ZrSi2 in Cmcm, No. 63, Ga on the Si site (Ga_Si), the lowest of the inequivalent sites / PBEsol on r2SCAN geometries (remark: not checked against measurements) / defect formation energy of dissolved Ga, chemical potentials fixed by bulk Ga and bulk Si: -0.02 eV
Ru2Al3 in I4/mmm, No. 139, C bound to the Ru vacancy, C next to 4 Ru and 1 Al, one Al atom moved from its own site to a site of Ru, including the vacancy's formation, C taken from CH4 with release of H2, removed Ru referred to the pure element / r2SCAN meta-GGA (remark: not checked against measurements) / solution energy without ZPE correction: 5.17 eV / heat of solution with zero-point correction: 4.60 eV